compound  symmetry  system  theory  remark  result  measured
fct iron platinum  -  biaxially strained by -0.8% in the (001) plane  MEAM (force field)  without LO-TO splitting  ω_max(Γ) 224 1/cm  -
Ga2AlP3  P3m1, #156  biaxially strained by +2% in the (0001) plane  DFT (PBEsol)  -  lowest zone-center optical phonon frequency (negative if imaginary) 73.52 1/cm  -
TaNbO5  Cmcm  -  DFT (PBEsol)  -  average electron effective mass 0.39 mₑ  -
ScIn3Al2N6  Cm, #8  -  DFT (PBEsol)  -  volume 13.5 A^3/atom  -
Ag2TaNbO6  R3, #146  biaxially strained by +2% in the (0001) plane  MACE-MPA-0 (machine-learned potential)  -  elastic strain energy 6.629 meV/atom; average in-plane normal stress (+ tensile, − compressive) 3.998 GPa  -
PbHgSe2  -  sheet, +1.5% biaxial strain in its plane  DFT-LDA  -  calculated band gap 0.28 eV  -
Mn2Fe3Ni7  Fmmm  +0.5% biaxial strain in the (001) plane  DFT (PBEsol)  -  volume 10.9 A^3/atom  -
rock-salt ZrN  Fm-3m  -  DFT-LDA  -  elastic stiffness c44 129.0 GPa; Poisson's ratio (Voigt–Reuss–Hill average) 0.251; v_L (polycrystal) 8.210 km s⁻¹; transverse acoustic velocity v_T in polycrystalline form 4.733 km s⁻¹; Debye temperature Θ_D from the average sound velocity 693.8 K  C44 138 GPa (rock salt), Poisson's ratio 0.25, Debye temperature 515 K (B1, calorimetric, computed per mole of metal atoms, not per mole of all atoms, low-temperature specific heat)
TaNbN2  P3m1, #156  -  MACE-MPA-0 (machine-learned potential)  -  lowest zone-center optical phonon frequency (negative if imaginary) 93.99 1/cm  -
HfSnSi2O8  I-4m2, #119  biaxially strained by -1% in the (001) plane  DFT-LDA  -  elastic strain energy 2.640 meV/atom; average in-plane normal stress (+ tensile, − compressive) -4.169 GPa  -
BiSbSTe2  R3m, #160  -  PBE0@PBE  -  calculated smallest direct gap 1.288 eV  -
cubic LaAlO3  Pm-3m  +1.6% biaxial strain in the (001) plane, other dimensions held  r2SCAN+D4  -  elastic strain energy 7.873 meV/atom; average in-plane normal stress (+ tensile, − compressive) 7.549 GPa  -